Simulation summary

| formula | symmetry | case | theory | result |
|---|---|---|---|---|
| γ-magnesium orthogermanate | - | under 7.5 GPa pressure | r2SCAN | CBM effective mass 0.36 mₑ |
| orthorhombic CoPt3Ni4 | Imm2 | +1% (100) biaxial strain | PBEsol | calculated band gap 0.0 eV |